Computed values

transition-state theory on rev-vdW-DF2//r2SCAN+rVV10 predicts that the reaction RuO2(OH)(μ-O)* + H2 → RuHO2(μ-O)* + H2O on methylated amorphous SiO2 (a model of SiOCH), with 2.8 Si-CH3 and 1.4 OH per nm², carrying the product of C-H* + RuO4 → C-(RuO4·H)* (10 Pa gas pressure, 1.45 nm² cell) (remark: not checked against measurements; one patch of a glass that a learned potential made; the slab may have a lower form; with estimated vibrations) has a log10 of the rate constant of the reaction from the adsorbed state in s⁻¹ (250 °C) of -1.9.

LAK on r2SCAN geometries gives an O atom (neighbours Ga at 1.87 Å (which has 4 O), Zn at 2.12 Å (5 O), In at 2.19 Å (5 O), In at 2.33 Å (5 O); 2.49 Å from the defect) at interstitial H (charge -1; as H on metal; nearest metals In at 1.9 Å, In at 2.0 Å, Ga at 2.7 Å, Ga at 2.8 Å and Zn at 3.0 Å) in amorphous InGaZnO₄ cooled from the melt at 3 K/ps (remark: such values missed their lab check; a learned potential made the glass; usually not the lowest form at this charge; the sign means little, as η is near 1) a quadrupole coupling C_Q of ¹⁷O of -3.03 MHz and a field-gradient asymmetry η of 0.99.